Relaxed structures from a DFT study of Re on Ir's site at the 1/2⟨110⟩ 60° dislocation in Ir (Fm-3m)

They can include metastable forms and reference structures, such as a clean host or a free molecule. Learned potentials proposed many of the starting structures, and made any amorphous part.

The defect in the dipole's cell (Ir629Re), relaxed in PBEsol with the first 426 atoms held:
630
Lattice="41.2196 0 -0.6772 1.2199 26.5685 0.7014 0 0 8.1259" pbc="T T T"
Ir 24.336 1.26 -0.314
Ir 26.027 3.374 -0.24
Ir 27.737 5.492 -0.171
Ir 22.82 5.698 -0.175
Ir 34.148 7.5 -0.118
Ir 38.822 7.468 -0.115
Ir 29.502 7.641 -0.119
Ir 24.94 7.872 -0.109
Ir 20.484 8.04 -0.073
Ir 35.735 9.694 -0.085
Ir 40.367 9.702 -0.11
Ir 31.114 9.81 -0.072
Ir 26.536 10.019 -0.053
Ir 37.292 11.902 -0.063
Ir 16.011 7.983 0.024
Ir 21.998 10.23 -0.01
Ir 32.693 11.983 -0.032
Ir 28.119 12.183 -0.007
Ir 23.564 12.403 0.025
Ir 29.71 14.351 0.036
Ir 17.475 10.246 0.074
Ir 19.005 12.484 0.07
Ir 25.146 14.57 0.064
Ir 15.953 14.682 0.139
Ir 20.551 14.695 0.09
Ir 26.728 16.74 0.107
Ir 22.118 16.889 0.12
Ir 12.946 10.178 0.213
Ir 14.444 12.432 0.158
Ir 11.351 14.57 0.23
Ir 28.342 18.902 0.157
Ir 23.715 19.074 0.159
Ir 25.382 21.24 0.206
Ir 11.497 7.925 0.259
Ir 9.859 12.287 0.304
Ir 27.056 23.379 0.269
Ir 28.732 25.497 0.338
Ir 23.893 25.694 0.313
Ir 8.376 9.992 0.387
Ir 5.27 12.09 0.448
Ir 6.76 14.384 0.36
Ir 2.274 7.549 0.544
Ir 6.922 7.704 0.468
Ir 3.773 9.811 0.503
Ir 5.506 5.436 0.586
Ir 0.671 11.952 0.553
Ir 7.292 1.122 0.678
Ir 8.803 3.365 0.669
Ir 10.305 5.602 0.677
Ir 12.145 1.304 0.775
Ir 17.028 1.386 0.948
Ir 13.699 3.519 0.879
Ir 21.9 1.357 1.022
Ir 18.641 3.585 1.041
Ir 26.766 1.15 1.052
Ir 28.447 3.265 1.122
Ir 23.597 3.489 1.104
Ir 15.245 5.711 1.092
Ir 30.131 5.398 1.186
Ir 25.317 5.599 1.183
Ir 20.22 5.746 1.175
Ir 36.484 7.469 1.239
Ir 41.159 7.496 1.235
Ir 31.819 7.558 1.235
Ir 27.206 7.746 1.238
Ir 18.258 8.008 1.315
Ir 22.705 7.995 1.259
Ir 33.421 9.737 1.276
Ir 38.051 9.682 1.26
Ir 28.818 9.905 1.289
Ir 24.265 10.141 1.319
Ir 34.992 11.925 1.309
Ir 39.591 11.913 1.266
Ir 30.401 12.073 1.334
Ir 19.733 10.259 1.379
Ir 25.842 12.299 1.363
Ir 21.284 12.469 1.398
Ir 31.987 14.239 1.375
Ir 27.432 14.466 1.405
Ir 22.851 14.649 1.43
Ir 13.752 7.978 1.495
Ir 15.216 10.219 1.49
Ir 16.726 12.467 1.462
Ir 13.652 14.636 1.533
Ir 18.251 14.704 1.465
Ir 29.015 16.632 1.451
Ir 24.428 16.827 1.468
Ir 15.171 16.891 1.512
Ir 19.802 16.921 1.481
Ir 12.038 19.034 1.535
Ir 26.037 19 1.513
Ir 16.707 19.131 1.51
Ir 21.382 19.122 1.511
Ir 8.789 21.141 1.481
Ir 13.537 21.285 1.504
Ir 18.272 21.353 1.531
Ir 10.291 23.387 1.456
Ir 15.081 23.522 1.514
Ir 11.82 25.629 1.454
Ir 12.154 12.372 1.579
Ir 9.054 14.484 1.645
Ir 10.546 16.768 1.584
Ir 27.77 21.151 1.564
Ir 23.007 21.306 1.554
Ir 24.653 23.467 1.613
Ir 19.867 23.557 1.579
Ir 16.652 25.742 1.564
Ir 21.483 25.749 1.647
Ir 9.222 7.81 1.74
Ir 10.664 10.097 1.656
Ir 7.565 12.187 1.735
Ir 26.309 25.604 1.682
Ir 6.079 9.893 1.807
Ir 3.131 5.362 1.928
Ir 4.603 7.618 1.871
Ir 1.461 9.747 1.895
Ir 2.972 12.011 1.86
Ir 6.399 3.274 1.99
Ir 7.892 5.521 1.958
Ir 9.719 1.218 2.072
Ir 11.224 3.461 2.081
Ir 14.583 1.353 2.225
Ir 19.468 1.397 2.347
Ir 16.165 3.555 2.34
Ir 12.782 5.647 2.277
Ir 24.336 1.26 2.395
Ir 21.138 3.581 2.435
Ir 26.027 3.374 2.469
Ir 27.737 5.492 2.538
Ir 17.706 5.741 2.507
Ir 22.82 5.698 2.534
Ir 34.148 7.5 2.59
Ir 38.822 7.468 2.594
Ir 29.502 7.641 2.589
Ir 24.94 7.872 2.6
Ir 20.484 8.04 2.636
Ir 35.735 9.694 2.624
Ir 40.367 9.702 2.598
Ir 31.114 9.81 2.636
Ir 37.292 11.902 2.645
Ir 16.011 7.983 2.732
Ir 26.536 10.019 2.656
Ir 21.998 10.23 2.698
Ir 32.693 11.983 2.677
Ir 28.119 12.183 2.702
Ir 23.564 12.403 2.733
Ir 29.71 14.351 2.745
Ir 17.475 10.246 2.783
Ir 19.005 12.484 2.778
Ir 25.146 14.57 2.772
Ir 15.953 14.682 2.848
Ir 20.551 14.695 2.799
Ir 26.728 16.74 2.816
Ir 17.486 16.921 2.847
Ir 22.118 16.889 2.828
Ir 11.166 21.22 2.848
Ir 12.688 23.464 2.837
Ir 9.407 25.544 2.772
Ir 12.946 10.178 2.922
Ir 14.444 12.432 2.867
Ir 11.351 14.57 2.938
Ir 12.857 16.839 2.896
Ir 28.342 18.902 2.866
Ir 9.711 18.96 2.923
Ir 14.371 19.093 2.871
Ir 19.045 19.142 2.863
Ir 23.715 19.074 2.867
Ir 25.382 21.24 2.915
Ir 15.905 21.333 2.87
Ir 20.639 21.343 2.898
Ir 17.475 23.554 2.904
Ir 14.233 25.7 2.857
Ir 11.497 7.925 2.968
Ir 9.859 12.287 3.013
Ir 8.244 16.68 2.993
Ir 27.056 23.379 2.977
Ir 22.258 23.529 2.953
Ir 28.732 25.497 3.046
Ir 23.893 25.694 3.022
Ir 19.07 25.762 2.969
Ir 8.376 9.992 3.096
Ir 6.76 14.384 3.069
Ir 6.922 7.704 3.177
Ir 3.773 9.811 3.212
Ir 5.27 12.09 3.156
Ir 5.506 5.436 3.295
Ir 2.274 7.549 3.253
Ir 0.671 11.952 3.262
Ir 7.292 1.122 3.386
Ir 8.803 3.365 3.377
Ir 10.305 5.602 3.386
Ir 12.145 1.304 3.484
Ir 13.699 3.519 3.587
Ir 17.028 1.386 3.657
Ir 21.9 1.357 3.731
Ir 18.641 3.585 3.749
Ir 26.766 1.15 3.761
Ir 28.447 3.265 3.831
Ir 23.597 3.489 3.813
Ir 15.245 5.711 3.801
Ir 30.131 5.398 3.894
Ir 25.317 5.599 3.892
Ir 20.22 5.746 3.883
Ir 36.484 7.469 3.947
Ir 41.159 7.496 3.944
Ir 31.819 7.558 3.943
Ir 27.206 7.746 3.947
Ir 18.258 8.008 4.023
Ir 22.705 7.995 3.968
Ir 33.421 9.737 3.985
Ir 38.051 9.682 3.968
Ir 28.818 9.905 3.998
Ir 24.265 10.141 4.028
Ir 34.992 11.925 4.018
Ir 39.591 11.913 3.974
Ir 30.401 12.073 4.043
Ir 19.733 10.259 4.088
Ir 25.842 12.299 4.071
Ir 21.284 12.469 4.106
Ir 31.987 14.239 4.084
Ir 27.432 14.466 4.114
Ir 22.851 14.649 4.139
Ir 13.752 7.978 4.203
Ir 15.216 10.219 4.199
Ir 16.726 12.467 4.17
Ir 13.652 14.636 4.241
Ir 18.251 14.704 4.174
Ir 29.015 16.632 4.16
Ir 24.428 16.827 4.177
Ir 15.171 16.891 4.221
Ir 19.802 16.921 4.19
Ir 12.038 19.034 4.244
Ir 26.037 19 4.222
Ir 16.707 19.132 4.218
Ir 21.382 19.122 4.219
Ir 8.789 21.141 4.19
Ir 13.537 21.285 4.213
Ir 18.272 21.353 4.239
Ir 10.291 23.387 4.164
Ir 15.081 23.522 4.222
Ir 11.82 25.629 4.163
Ir 12.154 12.372 4.288
Ir 10.546 16.768 4.292
Ir 27.77 21.151 4.273
Ir 23.007 21.306 4.263
Ir 24.653 23.467 4.322
Ir 19.867 23.557 4.287
Ir 16.652 25.742 4.273
Ir 9.222 7.81 4.449
Ir 10.664 10.097 4.365
Ir 7.565 12.187 4.444
Ir 9.054 14.484 4.353
Ir 26.309 25.604 4.39
Ir 21.483 25.749 4.355
Ir 6.079 9.893 4.516
Ir 3.131 5.362 4.637
Ir 4.603 7.618 4.579
Ir 1.461 9.747 4.604
Ir 2.972 12.011 4.569
Ir 6.399 3.274 4.699
Ir 7.892 5.521 4.667
Ir 9.719 1.218 4.78
Ir 11.224 3.461 4.79
Ir 14.583 1.353 4.933
Ir 16.165 3.555 5.048
Ir 12.782 5.647 4.985
Ir 24.336 1.26 5.103
Ir 19.468 1.397 5.056
Ir 21.138 3.581 5.144
Ir 26.027 3.374 5.178
Ir 27.737 5.492 5.246
Ir 17.706 5.741 5.216
Ir 22.82 5.698 5.243
Ir 34.148 7.5 5.299
Ir 38.822 7.468 5.302
Ir 29.502 7.641 5.298
Ir 24.94 7.872 5.308
Ir 20.484 8.04 5.344
Ir 35.735 9.694 5.333
Ir 40.367 9.702 5.307
Ir 31.114 9.81 5.345
Ir 16.011 7.983 5.441
Ir 26.536 10.019 5.365
Ir 21.998 10.23 5.407
Ir 37.292 11.902 5.354
Ir 32.693 11.983 5.385
Ir 28.119 12.183 5.411
Ir 23.564 12.403 5.442
Ir 17.475 10.246 5.492
Ir 19.005 12.484 5.487
Ir 29.71 14.351 5.454
Ir 25.146 14.57 5.481
Ir 20.551 14.695 5.508
Ir 26.728 16.74 5.525
Ir 22.118 16.889 5.537
Ir 12.688 23.464 5.546
Ir 9.407 25.544 5.481
Ir 12.946 10.178 5.63
Ir 14.444 12.432 5.576
Ir 11.351 14.57 5.647
Ir 15.953 14.682 5.556
Ir 12.857 16.839 5.605
Ir 17.486 16.921 5.556
Ir 28.342 18.902 5.574
Ir 9.711 18.96 5.631
Ir 14.371 19.093 5.58
Ir 19.045 19.142 5.572
Ir 23.715 19.074 5.576
Ir 11.166 21.22 5.557
Ir 25.382 21.24 5.623
Ir 15.905 21.333 5.579
Ir 20.639 21.343 5.607
Ir 17.475 23.554 5.613
Ir 14.233 25.7 5.565
Ir 11.497 7.925 5.676
Ir 9.859 12.287 5.722
Ir 8.244 16.68 5.702
Ir 27.056 23.379 5.686
Ir 22.258 23.529 5.662
Ir 23.893 25.694 5.73
Ir 19.07 25.762 5.678
Ir 8.376 9.992 5.804
Ir 6.76 14.384 5.778
Ir 28.732 25.497 5.755
Ir 6.922 7.704 5.885
Ir 3.773 9.811 5.921
Ir 5.27 12.09 5.865
Ir 5.506 5.436 6.003
Ir 2.274 7.549 5.961
Ir 0.671 11.952 5.971
Ir 7.292 1.122 6.095
Ir 8.803 3.365 6.086
Ir 10.305 5.602 6.094
Ir 12.145 1.304 6.192
Ir 13.699 3.519 6.296
Ir 17.028 1.386 6.366
Ir 21.9 1.357 6.439
Ir 26.766 1.15 6.47
Ir 28.447 3.265 6.539
Ir 23.597 3.489 6.521
Ir 18.641 3.585 6.458
Ir 15.245 5.711 6.509
Ir 30.131 5.398 6.603
Ir 25.317 5.599 6.6
Ir 20.22 5.746 6.592
Ir 36.484 7.469 6.656
Ir 41.159 7.496 6.652
Ir 31.819 7.558 6.652
Ir 27.206 7.746 6.655
Ir 18.258 8.008 6.732
Ir 22.705 7.995 6.677
Ir 33.421 9.737 6.694
Ir 38.051 9.682 6.677
Ir 28.818 9.905 6.707
Ir 24.265 10.141 6.737
Ir 34.992 11.925 6.726
Ir 39.591 11.913 6.683
Ir 19.733 10.259 6.796
Ir 30.401 12.073 6.752
Ir 25.842 12.299 6.78
Ir 21.284 12.469 6.815
Ir 31.987 14.239 6.792
Ir 27.432 14.466 6.823
Ir 22.851 14.649 6.848
Ir 13.752 7.978 6.912
Ir 15.216 10.219 6.908
Ir 16.726 12.467 6.879
Ir 18.251 14.704 6.882
Ir 29.015 16.632 6.869
Ir 24.428 16.827 6.886
Ir 15.171 16.891 6.929
Ir 19.802 16.921 6.899
Ir 26.037 19 6.931
Ir 16.707 19.132 6.927
Ir 21.382 19.122 6.928
Ir 8.789 21.141 6.899
Ir 13.537 21.285 6.922
Ir 18.272 21.353 6.948
Ir 10.291 23.387 6.873
Ir 15.081 23.522 6.931
Ir 11.82 25.629 6.871
Ir 12.154 12.372 6.997
Ir 13.652 14.636 6.95
Ir 10.546 16.768 7.001
Ir 12.038 19.034 6.952
Ir 27.77 21.151 6.981
Ir 23.007 21.306 6.971
Ir 24.653 23.467 7.03
Ir 19.867 23.557 6.996
Ir 16.652 25.742 6.982
Ir 10.664 10.097 7.074
Ir 9.054 14.484 7.062
Ir 26.309 25.604 7.099
Ir 21.483 25.749 7.064
Ir 9.222 7.81 7.158
Ir 6.079 9.893 7.224
Ir 7.565 12.187 7.153
Ir 3.131 5.362 7.346
Ir 4.603 7.618 7.288
Ir 1.461 9.747 7.313
Ir 2.972 12.011 7.277
Ir 6.399 3.274 7.407
Ir 7.892 5.521 7.376
Ir 9.719 1.218 7.489
Ir 11.224 3.461 7.498
Ir 14.583 1.353 7.642
Ir 12.782 5.647 7.694
Ir 19.468 1.397 7.765
Ir 16.165 3.555 7.757
Ir 21.138 3.581 7.852
Ir 17.706 5.741 7.925
Ir 9.407 25.544 8.19
Ir 12.857 16.839 8.313
Ir 17.486 16.921 8.265
Ir 9.711 18.96 8.34
Ir 14.371 19.093 8.289
Ir 19.045 19.142 8.28
Ir 11.166 21.22 8.266
Ir 15.905 21.333 8.287
Ir 20.639 21.343 8.316
Ir 12.688 23.464 8.254
Ir 17.475 23.554 8.321
Ir 14.233 25.7 8.274
Ir 8.244 16.68 8.411
Ir 22.258 23.529 8.371
Ir 19.07 25.762 8.387
Ir 34.022 0.872 -0.263
Ir 29.19 1.041 -0.293
Ir 38.845 0.855 -0.199
Ir 35.642 3.059 -0.196
Ir 30.854 3.17 -0.225
Ir 32.51 5.322 -0.163
Ir 40.43 3.068 -0.131
Ir 37.247 5.255 -0.144
Ir 38.825 14.13 -0.054
Ir 40.341 16.378 -0.074
Ir 41.805 18.63 -0.056
Ir 34.265 14.157 0.003
Ir 35.822 16.354 0.028
Ir 31.289 16.51 0.081
Ir 37.312 18.574 0.092
Ir 32.864 18.651 0.138
Ir 35.228 20.888 0.218
Ir 30.178 21.048 0.208
Ir 40.235 20.883 0.269
Ir 36.887 23.017 0.326
Ir 31.898 23.16 0.282
Ir 3.665 16.477 0.444
Ir 41.727 23.076 0.42
Ir 38.468 25.211 0.414
Ir 33.598 25.281 0.359
Ir 2.172 14.211 0.517
Ir 2.462 0.945 0.606
Ir 3.996 3.189 0.608
Ir 0.762 5.302 0.564
Ir 31.607 0.944 1.072
Ir 36.425 0.859 1.125
Ir 33.251 3.097 1.142
Ir 38.034 3.051 1.183
Ir 34.88 5.273 1.2
Ir 39.615 5.263 1.228
Ir 36.545 14.124 1.334
Ir 41.104 14.16 1.255
Ir 38.083 16.344 1.339
Ir 2.127 25.262 1.278
Ir 33.557 16.405 1.413
Ir 39.545 18.615 1.398
Ir 3.991 20.978 1.38
Ir 5.486 23.211 1.397
Ir 6.989 25.454 1.384
Ir 35.089 18.579 1.473
Ir 30.62 18.785 1.505
Ir 7.397 18.869 1.625
Ir 37.759 20.845 1.588
Ir 32.63 20.938 1.564
Ir 29.472 23.274 1.63
Ir 5.95 16.578 1.709
Ir 39.3 23.031 1.69
Ir 34.317 23.054 1.658
Ir 36.029 25.213 1.742
Ir 31.159 25.388 1.7
Ir 4.466 14.287 1.794
Ir 2.837 18.653 1.849
Ir 40.901 25.242 1.835
Ir 0.046 0.879 1.903
Ir 1.601 3.116 1.935
Ir 1.385 16.412 1.887
Ir 4.875 1.031 1.998
Ir 34.017 0.873 2.446
Ir 29.19 1.041 2.415
Ir 1.46 20.95 2.386
Ir 38.841 0.853 2.51
Ir 35.642 3.058 2.514
Ir 30.853 3.17 2.484
Ir 32.509 5.323 2.545
Ir 40.429 3.066 2.577
Ir 37.247 5.256 2.565
Ir 40.341 16.379 2.635
Ir 41.806 18.634 2.649
Ir 38.825 14.131 2.656
Ir 34.265 14.157 2.711
Ir 35.821 16.353 2.737
Ir 3.072 23.1 2.695
Ir 4.559 25.354 2.698
Ir 31.289 16.511 2.79
Ir 37.309 18.572 2.803
Ir 32.865 18.651 2.848
Ir 6.402 21.054 2.817
Ir 7.886 23.302 2.784
Ir 35.202 20.88 2.923
Ir 30.17 21.046 2.918
Ir 40.234 20.89 2.978
Ir 36.818 23.013 3.047
Ir 31.886 23.16 2.992
Ir 5.104 18.756 3.073
Ir 41.775 23.078 3.143
Ir 38.453 25.207 3.127
Ir 33.592 25.283 3.069
Ir 2.171 14.212 3.225
Ir 3.664 16.477 3.153
Ir 2.464 0.947 3.314
Ir 3.996 3.19 3.316
Ir 0.762 5.3 3.272
Ir 31.607 0.944 3.782
Ir 36.424 0.856 3.821
Ir 33.251 3.096 3.852
Ir 38.034 3.051 3.892
Ir 34.88 5.274 3.906
Ir 39.615 5.262 3.936
Ir 36.545 14.124 4.044
Ir 41.104 14.16 3.963
Ir 38.083 16.347 4.046
Ir 2.131 25.267 3.986
Ir 33.557 16.404 4.122
Ir 39.548 18.619 4.103
Ir 3.995 20.973 4.092
Ir 5.49 23.21 4.109
Ir 6.99 25.455 4.093
Ir 35.088 18.58 4.186
Ir 30.621 18.786 4.215
Ir 7.397 18.868 4.334
Ir 32.626 20.937 4.273
Ir 37.774 20.856 4.287
Ir 29.473 23.274 4.338
Ir 5.95 16.578 4.418
Ir 34.314 23.051 4.355
Ir 36.024 25.212 4.448
Ir 31.158 25.388 4.411
Ir 4.466 14.287 4.502
Ir 39.321 23.049 4.48
Ir 40.908 25.247 4.531
Ir 0.049 0.881 4.616
Ir 1.603 3.117 4.643
Ir 1.385 16.412 4.596
Ir 2.838 18.651 4.556
Ir 4.875 1.031 4.707
Ir 29.19 1.041 5.124
Ir 1.462 20.94 5.094
Ir 34.022 0.871 5.155
Ir 38.847 0.86 5.219
Ir 35.642 3.058 5.224
Ir 30.854 3.17 5.193
Ir 40.431 3.068 5.285
Ir 32.51 5.322 5.254
Ir 37.247 5.255 5.274
Ir 40.341 16.379 5.344
Ir 38.824 14.13 5.364
Ir 34.265 14.158 5.421
Ir 35.823 16.355 5.446
Ir 41.81 18.627 5.358
Ir 3.072 23.102 5.391
Ir 4.557 25.354 5.407
Ir 31.289 16.511 5.499
Ir 37.311 18.581 5.509
Ir 6.403 21.054 5.528
Ir 7.889 23.302 5.492
Ir 32.864 18.651 5.558
Ir 35.232 20.892 5.632
Ir 30.175 21.048 5.629
Ir 40.222 20.881 5.678
Ir 31.894 23.159 5.702
Ir 5.103 18.758 5.781
Ir 36.879 23.027 5.761
Ir 38.472 25.213 5.847
Ir 33.597 25.28 5.779
Ir 2.172 14.211 5.933
Ir 3.665 16.476 5.861
Ir 41.727 23.073 5.86
Ir 2.461 0.945 6.022
Ir 3.996 3.189 6.024
Ir 0.763 5.301 5.981
Ir 36.434 0.847 6.536
Ir 31.608 0.943 6.49
Ir 38.034 3.049 6.601
Ir 33.251 3.097 6.56
Ir 34.88 5.275 6.616
Ir 39.615 5.262 6.645
Ir 41.104 14.159 6.672
Ir 2.125 25.262 6.696
Ir 36.545 14.124 6.751
Ir 33.557 16.404 6.831
Ir 38.084 16.353 6.755
Ir 39.55 18.613 6.812
Ir 3.987 20.979 6.798
Ir 5.484 23.21 6.817
Ir 6.988 25.453 6.803
Ir 35.089 18.579 6.891
Ir 30.619 18.784 6.923
Ir 7.397 18.869 7.042
Ir 32.65 20.942 6.982
Ir 37.753 20.867 7.003
Ir 29.467 23.273 7.047
Ir 5.95 16.579 7.127
Ir 34.349 23.055 7.068
Ir 31.157 25.386 7.119
Ir 4.466 14.288 7.212
Re 39.311 23.019 7.15
Ir 36.023 25.219 7.159
Ir 40.88 25.234 7.242
Ir 0.058 0.891 7.325
Ir 1.386 16.407 7.304
Ir 2.838 18.651 7.266
Ir 4.872 1.03 7.415
Ir 1.602 3.117 7.352
Ir 1.459 20.931 7.8
Ir 3.039 23.098 8.106
Ir 4.549 25.349 8.115
Ir 6.402 21.055 8.235
Ir 7.89 23.303 8.2
Ir 5.104 18.758 8.491
